First-principles data

| compound | space group | functional | remark | result |
|---|---|---|---|---|
| TiWCAs | #186 | HSE12+SOC | - | density of states within about 0.2 eV of the Fermi energy 0.304 states/eV per atom |
| CaIn$_2$Cl$_4$ | #12 | r²SCAN+rVV10 | doubtful | orientationally averaged effective hole mass (harmonic average) 1.806 mₑ |